At the ωB97X-D3(BJ) level, the homogeneous gas-phase protolytic reaction between GeCl(OCH3)3 and CH3OH producing Ge(OCH3)4 and HCl shows a Ge-O distance (new bond in the first product) of 1.75 Å, a Ge-O Mayer bond order (new bond in the first product) of 1.08, a Hirshfeld charge on the Ge in the first product of 0.64 e, a H-Cl distance (new bond in the second product) of 1.28 Å and a H-Cl Mayer bond order (new bond in the second product) of 0.99.
At the r2SCAN level, Ba on Hf's site next to W on Hf's site in monoclinic HfO2 in P21/c (in its lowest form at each charge) (remark: not checked against measurements) shows a relaxation volume (charge -1, Fermi level at the valence band top) of 21.3 Å³ and a relaxation volume (charge -1, Fermi level at the conduction band bottom) of 20.4 Å³.
At the ωB97X-D3(BJ) level, the gas-phase abstraction Mo((CH3)3CN)2Cl2 + OH → Mo(CH3C(CH2)(CH3)N)((CH3)3CN)Cl2 + H2O shows an activation entropy at 298 K and 1 bar (from separated reactants, doublet path) of -143.2 J/(mol K) and a zero-point contribution to the activation enthalpy (from separated reactants, doublet path) of -5.9 kJ/mol.
At the r2SCAN level, a Zn atom (bonded to 4 O at 1.98 to 2.02 Å) in amorphous In-Zn oxide (In:Zn = 1:2) (defect-free, quenched sample 3) (remark: such values missed their lab check; a learned potential made the glass) shows a quadrupole coupling C_Q of ⁶⁷Zn of 42.6 MHz and a field-gradient asymmetry η of 0.08.
According to RPBE on r²SCAN geometries, vacancy-mediated La diffusion in AuAl2 (purple gold) in Fm-3m (substitutional on the Al site, paired with an Al vacancy, chemical potentials limited by the elemental phases or spontaneous vacancy formation, competing compounds neglected) (remark: the same calculation in r2SCAN missed its lab check; an upper bound; diffusion in real samples may be far faster) has an activation energy of diffusion with equilibrium vacancies (Au-rich) of 0.45 eV and an activation energy of diffusion with equilibrium vacancies (Al-rich) of 1.08 eV.
At the transition-state theory on HSE06-D3(BJ)//r²SCAN+rVV10 level, the reaction Cl* + H* → HCl(g) (recombinative desorption) at two bonded surface atoms (Al-Cl and As-H) on otherwise clean AlAs(110) (simulation cell of area 1.36 nm²) (remark: r2SCAN+rVV10 missed its lab check on barriers; the products lie above the transition state) shows a log10 of the rate constant of crossing the barrier in s⁻¹ (400 °C) of 2.0, a log10 of the rate constant of crossing the barrier in s⁻¹ (550 °C) of 4.1 and a log10 of the rate constant of crossing the barrier in s⁻¹ (700 °C) of 5.5.
According to LDA, wurtzite ZnO with Sn on 4.17% of the cation sites and compensating vacancies on 4.17% of the cation sites (stress-free, one quasi-random Zn44Sn2O48 cell, uniform polarization reversal through the layered hexagonal structure) (remark: the same calculation in r2SCAN+rVV10 missed its lab check; real films switch at far lower fields) has an intrinsic coercive field from the path's steepest slope (forward) of 11.6 MV/cm and an intrinsic coercive field from the path's steepest slope (backward) of 12.3 MV/cm.
According to HSE06, Li on B's site in cubic BAs in F-43m has a distance from the Li atom to its nearest neighbour, B (charge +1) of 2.18 Å, a displacement of the Li atom from the lattice site (charge +1) of 1.81 Å, a distance from the Li atom to its nearest neighbour, As (charge -1) of 2.17 Å and a displacement of the Li atom from the lattice site (charge -1) of 0.04 Å.
At the RPBE level, O diffusion along the (11-21)[1-100] symmetric tilt grain boundary in hcp Ti (remark: the same calculation in r2SCAN missed its lab check) shows an energy of the substitutional O above the most stable state of O there of 1.98 eV and an energy of the interstitial O above the most stable state of O there of 0.00 eV.
At the optB88-vdW on rev-vdW-DF2 geometries level, an ordered monolayer of the phosphonic acid C11H25O3P (R-PO(OH)2 → RPO3H* + ½ H2, R = undecyl) on pristine (111) facet of Rh (molecules packed at 3.22 per nm², 1 to a cell) (remark: not checked against measurements) shows a reaction energy per molecule (from the uncoated surface and the gas, negative if favourable) of -2.75 eV.
According to LAK on r²SCAN geometries, an In atom (bonded to 6 O; 2.81 Å from the defect) at interstitial H (charge +1; as a hydroxyl; nearest metals In at 2.6 Å, Zn at 2.7 Å, In at 2.8 Å, In at 2.8 Å and Ga at 2.9 Å) in amorphous In-Ga-Zn oxide (In:Ga:Zn = 5:1:6) (remark: such values missed their lab check, which had only other elements; a learned potential made the glass) has a quadrupole coupling C_Q of ¹¹⁵In of 149 MHz.
At the HSE06 level, Ta on Hf's site next to a vacancy of O in HfZrO4 in Pc (polar orthorhombic phase, Hf and Zr in alternate (001) planes, charge 0, spin 1/2, on the O site with 2 Hf and 2 Zr at a mean 2.19 Å, about C1 symmetry, nucleus: O with 2 Zr at 2.02 to 2.18 Å and 1 Hf at 2.08 Å, 3.5 Å from the atom with the most spin) shows an isotropic ¹⁷O hyperfine coupling a of -12.0 MHz, an axial ¹⁷O hyperfine coupling b (A∥ = a + 2b) of -2.56 MHz, a quadrupole coupling eQVzz/h of ¹⁷O of 1.73 MHz, a field-gradient asymmetry η of 0.60, a net spin on the atom (in its Voronoi cell) of 0.033 electrons and a net s spin on the atom (in its PAW sphere) of 0.001 electrons.
According to PBEsol, the band of the rock of CH3 bonded to N (mixed with the antisymmetric deformation of CH3 bonded to N; the highest in wavenumber of 3 such; one mode per cell) at the reacting site after the step SiMe3(NMe2) → SiMe3* + NMe2* on bare β-Ga2O3(010) (1.4 nm² cell) (remark: not checked against measurements; the product may have lower forms) has an infrared intensity (per cell, field normal to the surface) of 0.8 km/mol.
According to HSE06-D3(BJ)//r²SCAN+rVV10, the etch reaction CuCl(s) + CH3CN(g) → CuCl(CH3CN)(g) of periodic bulk crystal of CuCl in F-43m (remark: only r2SCAN+rVV10 has a lab check's verdict) has an overall reaction energy per atom removed of 0.75 eV.
According to HSE06, the Fe–Au complex (Fe(i)–Au(Si)) in Si (elemental silicon) (charge +1, spin 1, about Cs symmetry, nucleus: Si with 4 Si at 2.35 to 2.36 Å, 4.94 Å from the atom with the most spin) (remark: may be spin-contaminated; the isotropic part lacks core polarization) has a principal ²⁹Si hyperfine value (smallest in size) of 8.46 MHz, a principal ²⁹Si hyperfine value (middle in size) of 8.61 MHz and a principal ²⁹Si hyperfine value (largest in size) of 14.3 MHz.
At the r2SCAN level, an In atom (bonded to 5 O; 3.10 Å from the defect) at interstitial H (charge -1; as a hydroxyl; nearest metals Zn at 2.4 Å, In at 2.7 Å, In at 3.1 Å, Ga at 3.1 Å and Ga at 3.2 Å) in amorphous phase of In-Ga-Zn-O with 4:1:1 cation stoichiometry (remark: such values missed their lab check, which had only other elements; a learned potential made the glass; it may ionize in a larger cell; metals trap two of the electrons, and in HSE06 such forms are almost never as stable as charge +1; includes a lasting rearrangement of the glass) shows a quadrupole coupling C_Q of ¹¹⁵In of -85 MHz and a field-gradient asymmetry η of 0.62.
At the r2SCAN level, a W atom (bonded to 10 W at 2.65 to 3.15 Å and 1 Hf at 3.15 Å; 3.8 Å from the defect's centre; in the electrode's outer plane) at N on O's site (1.5 Å outside the electrode's outer plane) in a stack of monoclinic-phase HfO2(010) between two W(110) electrodes (remark: one small model of the interface; atoms move off their sites) shows a Bader charge of W (ground state) of -0.30 e.
At the r²SCAN on r²SCAN+rVV10 geometries level, a C atom (in a molecule with no bond to the surface; bonded to 3 H and N; one of 6 alike) of intact adsorbed ZrCp(NMe2)3 on NH2- and NH-covered beta-phase Si3N4(0001) (6.0 and 6.0 per nm², respectively) (adsorbate coverage of 0.67 per nm²) shows a Bader charge of C (ground state) of 0.39 e, a Bader charge of C (with the core hole, counting its charge) of -0.75 e, an adsorbate's gain of Bader electrons with the core hole (which overstates the charge transfer) of 0.06 and a range of the initial-state C 1s shifts over the like atoms (highest less lowest) of 0.26 eV.
According to r²SCAN+rVV10, a vacuum-separated ZrO2 (101) slab containing 6 cation planes and constructed from the tetragonal structure (space group P42/nmc) (indices referred to a 3.6 × 3.6 × 5.2 Å cell, clean surfaces, 1 Mg substituting for Zr and 1 O vacancy per 45 Å² surface cell, dopants in the second cation layer from the surface) (remark: not checked against measurements) has a mean change on doping in the bond vectors of cation layer 1 (counted from the face near the dopants) of 0.52 Å, a mean change on doping in the bond vectors of cation layer 2 (counted from the face near the dopants) of 0.33 Å, a mean change on doping in the bond vectors of cation layer 3 (counted from the face near the dopants) of 0.10 Å, a mean change on doping in the bond vectors of cation layer 4 (counted from the face near the dopants) of 0.02 Å, a mean change on doping in the bond vectors of cation layer 5 (counted from the face near the dopants) of 0.01 Å and a mean change on doping in the bond vectors of cation layer 6 (counted from the face near the dopants) of 0.04 Å.
According to DD-r²SCAN, the Y–La complex (YHf–LaHf) in zircon-type hafnium orthosilicate (ground-state structure at each charge state q) (remark: the supercell may bias an open shell's anisotropy; not checked against measurements) has a slope of the formation energy with tensile biaxial strain in the (001) plane (charge +1, Fermi level at the valence band top) of -523 meV/%, a slope of the formation energy with tensile strain under uniaxial stress along [100] (charge +1, Fermi level at the valence band top, minimum over orientations) of -253 meV/% and a slope of the formation energy with tensile strain under uniaxial stress along [100] (charge +1, Fermi level at the valence band top, maximum over orientations) of -243 meV/%.
At the PBEsol on rescaled r²SCAN geometries level, a freestanding 1.07-nm-thick (001)-oriented thin film of TiSi2 (titanium disilicide) in Fddd (axes a, b, c in increasing length, film of 5 atomic layers with an ordered Cl adsorbate layer of 5.1 atoms per nm² on top, conduction along [100] at 300 K) (remark: not checked against measurements; for the clean film: functionals differ widely on its moments) shows a ratio to the clean film's ballistic conductance (along the same crystal direction) of 0.804.
At the r²SCAN+rVV10 + transition-state theory with a kT/h prefactor level, ordinary Si–O bond in the vicinity of the interface of amorphous Al2O3 on amorphous SiO2 (0.4 Å into the amorphous Al2O3 from interface 1, total charge 0, reaction: Si-O + HF → Si-F + H-O) (remark: one path at one site in one model; an end point may not be fully relaxed; not checked against measurements) shows a log10 of the zero-point-corrected forward rate per second (at 125 °C) of -12.2, a log10 of the zero-point-corrected forward rate per second (at 400 °C) of -1.7, a log10 of the zero-point-corrected reverse rate per second (at 125 °C) of 3.1 and a log10 of the zero-point-corrected reverse rate per second (at 400 °C) of 7.3.
At the r²SCAN+rVV10 level, a single Sn adatom on TiN(111), with a full layer of O in the places of the next N (unreacted with the surface) (remark: this method missed its lab check; an idealized termination) shows a binding energy against the free atom (positive if bound) of 2.98 eV.
At the RPBE on r²SCAN+rVV10 geometries level, a shorted capacitor of polar (Pca21) Hf0.5Zr0.5O2 (001) on Ti-ended TiN(111) and under W(110) (8 cation planes thick, ordered alloy, rock-salt TiN and bcc W strained to fit the film, abrupt single-domain model, polarization counted from cubic fluorite) (remark: not checked against measurements; such voltages were far off in lab checks, mostly with the wrong sign) shows a built-in voltage (top electron barrier minus bottom, at zero displacement field) of 0.92 V.